Calculated properties

Formula & Space group & Method & Incompressibility [GPa] \\
\hline
N2 Ti1 V2 Zr1 & Pm & PBEsol & 221 \\
Al1 As3 Ga3 Sb1 & Amm2 & GFN1-xTB (tight binding) & 58 \\
ScCu4Ga & Cmmm & PBEsol & 132 \\
Hf1 Mg2 O4 & C2/m & r2SCAN & 148 \\
La1 Pd1 Si1 & P-6m2 & PBEsol & 98 \\
V2IrC & R3m & PET-OMat-S (machine-learned potential) & 260 \\
Ga3SeP2 & Immm & PBEsol & 91 \\
Al1 As3 In5 P3 & P3m1 & PBEsol & 64 \\
WMo2Pt & P42/mmc & MACE-MPA-0 (machine-learned potential) & 333 \\
Cd2 Se3 Te1 Zn2 & Pm & PBEsol & 52 \\
Ag1 Bi1 Ca1 Sr1 & F-43m & r2SCAN & 37 \\
ZrScRu2Co4C2 & I4/mmm & MACE-MPA-0 (machine-learned potential) & 182 \\
Ca2MgNBi & P4/mmm & PET-OMat-S (machine-learned potential) & 58 \\
In1 Mg2 Y3 & P-3m1 & HSE06 & 51 \\
As2 Ca4 Cl1 I1 & R-3m & HSE06 & 33 \\
HfCo2Cu & P4/mmm & LDA & 215 \\
In1 N6 Sc4 Y1 & Pm & PBEsol & 196 \\
Au3 Cu1 Mg2 Y2 & I4mm & PBEsol & 85 \\
Ge1 K1 P1 & P3m1 & PBEsol & 39 \\
Ag1 In1 Ni4 & Cmmm & PBEsol & 171 \\
Cu2HgGeSe2Te2 & Fmm2 & PBEsol & 59 \\
Al1 Ga2 In1 O6 & R-3 & MACE-MPA-0 (machine-learned potential) & 160 \\
Hg7S5Te2 & R3m & PET-MAD-S 1.6 (machine-learned potential) & 48 \\
Ag1 S2 Sc1 & I-42d & PBEsol & 64 \\
O8 Sc1 Si2 Ta1 & I-4 & PBEsol & 242 \\
NbIrGe & P-6m2 & MACE-MPA-0 (machine-learned potential) & 268 \\
Mg4 O1 Te3 & P-43m & PBEsol & 48 \\
Hf2 Nb5 S12 V1 & P1 & PBEsol & 66 \\
Mn3 Mo2 Si1 & R-3m & SevenNet-l3i5 (machine-learned potential) & 195 \\
MgBePN3 & Cm & r2SCAN & 180 \\
Hf1 O8 Si2 Sn1 & Cmm2 & PET-MAD-S 1.6 (machine-learned potential) & 242 \\
Nb1 Ni1 Si1 & P6_3mc & PBEsol & 202 \\